Computed values

We ran r2SCAN+rVV10 on a free-standing 2D crystal of MoSeTe (Imm2, orthorhombic) (2 monolayers) and found that its conduction band minimum below the vacuum level is 4.02 eV.
We ran hybrid DFT (HSE06) on ordered Ga₀.₅Al₀.₅Sb(110) surface (Pca2₁, orthorhombic) (10.6 Å thick) and found that its conduction band minimum below the vacuum level is 4.02 eV.
We ran DFT (r2SCAN) on NiWO₄(010) surface (P2₁/c, monoclinic) (7.0 Å thick) and found that its conduction band minimum below the vacuum level is 5.84 eV.
We ran PBEsol+SOC on the (001) surface of K2UO4 (I4/mmm) (6.6 Å film) and found that its conduction band minimum below the vacuum level is 1.92 eV.
When the (10-11) surface of Ti2Se3 (R-3c) (5.2 Å film) is calculated with DFT (r2SCAN), the conduction band minimum below the vacuum level is 4.72 eV.
When a thin film exposing the (001) face of CsBH₄ (around 14 Å in thickness, indices relative to the ordered structure's axes, outermost H exchanged for F) is calculated with hybrid DFT (HSE06), the conduction band minimum below the vacuum level is 1.07 eV.
We ran r2SCAN+D4 on the (010) surface of InAl3P4 (Cm) (7.9 Å film) and found that its conduction band minimum below the vacuum level is 3.68 eV.
We ran DFT (r2SCAN) on KNO₂(001) surface (P2₁/c, monoclinic) (10.1 Å thick) and found that its conduction band minimum below the vacuum level is 2.54 eV.
We ran DFT (PBEsol) on CaTiF₆(100) surface (C2/m, monoclinic) (12.3 Å thick) and found that its conduction band minimum below the vacuum level is 4.62 eV.
We ran mTASK on NaBeP(11-20) surface (P-6m2, hexagonal) (20.1 Å thick) and found that its conduction band minimum below the vacuum level is 2.16 eV.
We ran hybrid DFT (HSE06) on a free-standing 2D crystal of FePb₂C₆N₆ (P-3, trigonal) (2 monolayers) and found that its conduction band minimum below the vacuum level is 0.70 eV.
When a thin film exposing the (001) face of BaMgS₂ (around 9 Å in thickness, indices relative to the ordered structure's axes, outermost Ba exchanged for Ca) is calculated with WC, the conduction band minimum below the vacuum level is 2.68 eV.
When the (100) surface of SrCaTe4 (P4/nbm) (3.4 Å film) is calculated with DFT (r2SCAN), the conduction band minimum below the vacuum level is 3.81 eV.
We ran GAM on Pb₃Sn₂S₃Se₂(110) surface (I4mm, tetragonal) (8.9 Å thick) and found that its conduction band minimum below the vacuum level is 3.28 eV.
We ran HISS on the (100) surface of TlHBr2 (I4/mcm) (11.0 Å film) and found that its conduction band minimum below the vacuum level is 3.08 eV.
When the (100) surface of AgZn2AlSe4 (I-42m) (14.4 Å film) is calculated with TM, the conduction band minimum below the vacuum level is 4.69 eV.